Relaxed structures from a DFT study of the reaction OctPO3H2* → OctPO3H2 at a full inhibitor layer of octylphosphonic acid (bound by OctPO3H2 + OH* → PC8H17O3* + H* + H2O; 5.0 per nm²) on amorphous HfO2 with 6.7 OH per nm²

They can include metastable forms and reference structures, such as a clean host or a free molecule. Learned potentials proposed many of the starting structures, and made any amorphous part.

A slab (C40H97Hf28O72P5), relaxed in r2SCAN+rVV10 with the first 49 atoms held:
242
Lattice="11.0452 0 0 -0.3012 10.8186 0 0 0 40" pbc="T T F"
H 3.936 6.808 6
O 4.147 7.473 6.655
H 0.503 1.544 7.021
H 2.618 3.776 7.005
O 1.034 0.885 7.479
O 1.971 3.436 7.627
H 6.892 8.544 7.691
O 1.544 9.102 7.87
O 9.528 8.735 8.066
Hf 3.057 7.979 8.209
H 4.377 10.627 8.22
O 2.018 6.307 8.3
O 4.565 9.685 8.312
O 6.901 8.257 8.61
Hf -0.088 9.996 8.559
O 10.165 4.413 8.75
Hf 2.333 1.742 8.914
O 4.261 1.958 8.916
Hf 1.026 4.792 8.981
H 6.879 6.044 8.958
O 9.872 0.572 9.287
O 6.962 5.309 9.578
O 7.571 2.533 9.751
Hf 8.725 8.243 9.782
O 1.72 0.124 9.932
Hf 5.617 9.168 10.042
O 1.548 3.061 10.13
Hf 8.717 4.309 10.109
O 3.958 7.954 10.117
Hf 5.618 2.347 10.356
O 9.403 6.454 10.389
O 10.53 9.066 10.431
O 5.564 0.263 10.567
Hf 8.797 1.012 10.78
O 7.66 9.826 10.836
O 0.983 5.385 10.872
O 5.046 4.194 10.951
O 6.887 7.56 10.973
O 9.74 2.813 11.216
Hf 6.206 5.764 11.69
O 1.466 8.172 11.661
Hf 0.733 10.249 11.7
Hf -0.152 6.857 11.828
Hf 0.517 3.438 11.92
O 7.726 4.499 11.956
O 4.279 2.079 12.061
O 6.846 1.814 12.203
Hf 3.387 7.977 12.179
O 5.192 9.052 12.168
O 9.959 0.201 12.249
O 1.022 1.487 12.425
O 4.203 6.098 12.373
O 2.758 10.094 12.534
O 10.298 5.028 12.565
Hf 5.292 0.374 12.727
O 9.404 8.1 12.741
Hf 7.388 8.641 12.72
Hf 4.012 3.956 12.754
O 2.1 3.975 13.184
O 6.786 6.841 13.432
O 6.787 10.411 13.42
Hf 7.375 3.133 13.644
O 0.398 9.929 13.71
O 5.628 4.27 13.91
Hf 10.69 1.084 13.968
O 0.328 6.873 13.98
O 8.775 1.773 14.247
O -0.056 3.154 14.207
O 2.94 8.001 14.293
O 4.289 0.119 14.495
Hf 10.164 5.146 14.545
O 6.27 1.604 14.603
O 8.188 4.841 14.618
Hf 2.259 9.861 14.61
Hf 10.088 8.588 14.701
O 7.915 8.728 14.808
Hf 7.853 0.137 15.135
H 4.667 7.135 15.109
O 3.829 2.895 15.201
O 1.461 1.19 15.263
Hf 1.801 3.477 15.258
O 9.566 10.548 15.346
O 3.041 5.292 15.364
Hf 7.406 6.704 15.427
O 5.296 6.641 15.661
O 9.476 6.83 15.67
O 0.624 5.021 15.844
Hf 1.718 6.818 15.847
O 0.793 8.697 15.849
Hf 4.843 4.644 15.991
Hf 4.864 1.241 16.08
H 1.338 1.031 16.212
O 6.049 2.976 16.648
O 3.023 10.36 16.629
O 6.512 0.083 16.683
O 8.606 3.174 16.791
O 6.866 5.141 16.904
O 7.35 7.846 17.182
O 3.108 7.943 17.158
O 1.932 3.024 17.278
P 7.31 3.661 17.307
H 9.712 6.412 17.285
H 0.728 9.16 17.548
H 6.439 10.388 17.614
O 3.989 4.365 17.843
O 1.092 6.579 17.807
P 2.798 9.302 17.766
O 4.028 1.841 17.898
P 3.172 3.09 18.184
O 9.719 6.151 18.239
O 1.316 9.459 18.283
P 7.189 8.307 18.625
P 0.166 5.915 18.842
O 6.764 9.75 18.75
H 4.812 9.662 18.903
H 6.321 6.183 18.982
H 9.055 7.389 19.011
H 3.955 0.119 19.053
H 7.091 2.281 19.133
C 7.094 3.378 19.06
H 5.047 7.362 19.071
C 3.764 9.852 19.134
O 0.393 4.506 19.201
H 6.088 3.711 19.333
C 6.065 7.152 19.42
O 8.569 8.181 19.368
H 9.16 3.746 19.559
H 0.828 2.26 19.838
H 2.082 1.027 19.947
C 2.799 3.078 19.922
C 8.168 3.963 19.966
H 8.082 5.055 19.972
H 0.16 7.997 20.047
H 2.43 4.068 20.191
C 1.777 2.012 20.318
C 0.102 6.94 20.324
H 3.763 2.914 20.422
C 3.467 9.457 20.578
H 10.154 6.78 20.756
H 3.679 8.399 20.756
H 2.41 9.616 20.814
H 5.473 5.013 20.881
C 6.134 7.048 20.943
H 2.151 6.763 20.987
H 5.394 10.225 21.119
H 4.189 6.155 21.162
H 7.167 6.847 21.245
H 4.401 0.567 21.263
H 8.266 2.367 21.411
C 8.079 3.449 21.397
C 5.226 5.927 21.433
C 1.143 6.591 21.38
H 5.86 7.997 21.415
C 4.357 10.336 21.458
H 1.077 5.522 21.613
C 1.596 1.945 21.829
H 7.063 3.588 21.791
H 0.407 10.805 21.771
H 10.594 1.293 21.851
H 10.087 4.025 21.88
C 0.516 0.957 22.246
H 1.347 2.944 22.209
H 2.548 1.671 22.304
C 9.08 4.161 22.295
H 8.884 5.242 22.254
H 0.981 8.481 22.388
C 0.93 7.415 22.643
H 4.717 3.564 22.794
H 3.374 4.679 22.906
C 5.298 5.631 22.923
H -0.091 7.243 23.009
C 4.294 10.088 22.956
H 6.332 5.394 23.207
H 4.52 9.036 23.174
C 4.377 4.477 23.302
H 3.276 10.266 23.327
H 6.289 10.803 23.294
H 2.941 7.273 23.38
H 5.359 1.215 23.459
H 5.024 6.525 23.498
H 9.414 0.084 23.736
C 5.584 0.166 23.694
C 9.06 3.716 23.75
H 10.299 9.62 23.661
C 0.412 0.765 23.753
H 9.276 2.642 23.81
C 1.922 7.129 23.759
H 1.382 0.429 24.145
H 0.012 4.405 24.14
H 1.853 6.075 24.059
C 10.08 10.58 24.144
H 0.218 1.731 24.236
H 8.051 3.844 24.164
H 9.809 5.565 24.544
H 3.565 2.195 24.585
C 10.06 4.496 24.592
H 1.695 9.069 24.642
H 2.297 3.383 24.769
C 4.278 4.213 24.797
C 1.702 8.022 24.971
C 3.292 3.102 25.137
H 5.27 3.962 25.194
C 5.308 10.804 25.204
H 3.975 5.136 25.308
H 7.564 0.853 25.42
H 0.705 7.831 25.386
H 5.587 9.77 25.444
H 9.372 8.275 25.546
H 4.602 0.13 25.615
H 3.746 8.015 25.635
H 8.008 9.388 25.573
C 9.948 10.361 25.646
H 6.251 1.973 25.692
C 6.577 0.945 25.887
C 9.007 9.21 25.98
H 9.895 0.464 26.122
H 10.462 3.024 26.107
C 10.134 4.069 26.052
C 2.747 7.857 26.063
H -0.107 10.16 26.069
H 1.031 4.957 26.41
H 2.735 6.825 26.435
H 9.131 4.097 26.491
C 3.222 2.792 26.625
H 2.488 2.012 26.84
C 0.034 4.95 26.859
H 10.725 5.983 26.883
H 2.523 9.842 26.851
H 4.191 2.452 26.998
H 8.909 9.063 27.057
H 2.943 3.679 27.2
C 2.546 8.813 27.232
C 6.695 0.713 27.386
H 6.774 10.53 27.596
H 1.561 8.633 27.678
H 5.722 0.803 27.877
H 7.372 1.432 27.852
H 0.135 4.605 27.889
H 4.615 8.886 27.866
C 3.63 8.683 28.293
H 3.652 7.673 28.708
H 3.475 9.381 29.118
